Calculated properties

optB88-vdW run on Hf10In3Sb3 [P-62m], substitutional Sn on the In site, 1 out of 6 finished: density of states within about 0.4 eV of the Fermi level = 0.634 states/eV per atom
MACE-MPA-0+D3(BJ) (machine-learned potential) run on hexagonal GaTe [P63/mmc], Na substituting for Te, 1 in 16 finished: substitution energy = 0.94 eV
hybrid DFT (HSE06) run on chalcopyrite AgAlSe2 [I-42d], Ga substituting for Ag, 1 in 8 finished: theoretical widest gap near the Fermi level = 0.843 eV, theoretical gap between filled and empty levels = 0.843 eV [experiment: undoped AgAlSe2 (chalcopyrite, I-42d): band gap 2.55 eV]
DFT-PBEsol run on MAX-phase Cr2GaN, substitutional Al on the Cr site, 1 out of 16 (remark: doubtful: the cells may be in different spin or electronic states, so their differences needn't come from the stated change) finished: density of states within about 0.4 eV of the Fermi level = 0.778 states/eV per atom, spin polarisation near the Fermi level = 5.50 %, net spin moment of the cell = 9.214 μB, largest spin moment on one atom = 1.346 μB